Calculated properties

- VCu2Al (No. 225): PET-OMat-S (machine-learned potential) lowest optical phonon at the zone centre (negative if imaginary) 149.2 cm⁻¹
- Pb2Zn3S2Se3 (No. 160), on the lattice of Hg2Zn3S2Se3: PET-OMAD-S (machine-learned potential) lowest optical phonon at the zone centre (negative if imaginary) -54.68 cm⁻¹
- ZnGeN2 (I-42d), +0.5% biaxial strain in the (001) plane: PBEsol lowest optical phonon at the zone centre (negative if imaginary) 165.8 cm⁻¹
- chalcostibite CuSbS2 (No. 62), -2.4% biaxial strain in the (001) plane: PET-OMat-S+D3(BJ) (machine-learned potential) lowest optical phonon at the zone centre (negative if imaginary) 26.39 cm⁻¹
- CaCu4In (F-43m): vdW-DF-C09 lowest optical phonon at the zone centre (negative if imaginary) 109.7 cm⁻¹
- InNbCu4 (No. 216): HSE06 lowest optical phonon at the zone centre (negative if imaginary) 91.10 cm⁻¹
- WGe2 (No. 139), +1% biaxial strain in the (001) plane: HSE06 lowest optical phonon at the zone centre (negative if imaginary) 157.9 cm⁻¹
- In4AuSb5 (Imm2): r2SCAN lowest optical phonon at the zone centre (negative if imaginary) 21.60 cm⁻¹